Simulation summary

| Compound | System | Method | Remark | Core-level Ir 4f7/2 binding energy (from the Fermi level, calibrated to one measured line) [eV] | Core-level Ir 4f7/2 binding-energy shift (relative to the substrate's own line) [eV] |
|---|---|---|---|---|---|
| bare Ir(111) slab | surface Ir atom (bonded to 9 Ir, and to Si of the adsorbate; 0.1 Å above the adsorbate-free surface's top heavy atom) beside reacted SiH2(NHtBu)2 (split into C8H20N2Si (on Ir) and 2 × H (on Ir)), θ = 0.63 nm⁻² | PBEsol ΔSCF on r2SCAN+rVV10 geometries | its lab check passed, but had no case like this; other products may be lower | 60.42 | -0.39 |